- Sc2Ni6B(1 1 1) in Fm-3m, 17.3 Å thick layer: HSE06 calculated band gap E_g 0.00 eV
- Nb2Zn3Ga in R-3m: optB88-vdW electronic DOS in a window of about ±0.4 eV centered on the Fermi energy 0.447 states/eV per atom
- Rb2TeAt6(1 0 1) in I4/m, 13.5 Å thick layer: HSEsol electron affinity χ 4.23 eV
- KAuSe in Cmcm, substitutional Mg impurity at the Au site, 1 of 8 replaced: r2SCAN (remark: doubtful: a missing or small moment may come from starting with too little spin, or none) ΔE_sub 0.05 eV
- TaNbCo in Fmmm, substitutional Zn impurity at the Co site, 1 of 12 replaced: r2SCAN electronic DOS in a window of about ±0.4 eV centered on the Fermi energy 0.928 states/eV per atom
- lautite (CuAsS) in Pnma, N substituting for S, 1 in 8: PBEsol ΔE_sub 1.73 eV
- ordered In0.8Al0.2N in I-4m2: WC (remark: doubtful: the gap is so narrow that the bands may be crossed or inverted) calculated band gap E_g 0.07 eV
- Sr3SbBr3 in Pm-3m, substitutional Bi impurity at the Sb site, 1 of 4 replaced: HSE06 calculated widest band gap in the vicinity of the Fermi level 2.251 eV, calculated HOMO-LUMO energy gap ΔE_HL 2.251 eV
- Li2GeZrSe4 in P2/m, Cl substituting for Se (next to 1 Ge, 3 Li and 2 Zr), 1 in 16: BLYP (remark: doubtful: it includes the strain energy of another functional's geometry) ΔE_sub -0.58 eV
- Mg2SeCl2 in P-3m1: r²SCAN+D3(BJ) calculated band gap E_g 3.68 eV
- PbSnSe2 in R-3m, (11-20) surface, 4.3 Å film: HISS calculated band gap E_g 1.96 eV
- α-tellurium dioxide, substitutional In impurity at the Te site, 1 of 8 replaced: r²SCAN+D3(BJ) (remark: doubtful: a missing or small moment may come from starting with too little spin, or none) calculated widest band gap in the vicinity of the Fermi level 3.045 eV, calculated HOMO-LUMO energy gap ΔE_HL 0.000 eV [expt.: undoped TeO2 (α, P41212): optical gap = 3.75 eV]
- cobalt in Fm-3m, substitutional Sb dopant, 1 of 27 replaced: LDA (remark: doubtful: it includes the strain energy of another functional's geometry) ΔE_sub 0.21 eV
- titanium orthosilicate(10-10) in P63mc, 4.8 Å thick layer: LDA ionisation energy 6.66 eV
- Y9In3N2 in P-3m1, Fe substituting for In (site 2 of 2), 1 in 6: PBEsol electronic DOS in a window of about ±0.4 eV centered on the Fermi energy 0.717 states/eV per atom, spin polarization near the Fermi level -10.13 %, net spin magnetic moment per cell 1.795 Bohr magnetons, largest local spin magnetic moment μ_spin 2.525 Bohr magnetons
- Ta4Al2CN(11-20) in P-3m1, 4.5 Å thick layer: r2SCAN surface formation energy 2.57 J m-2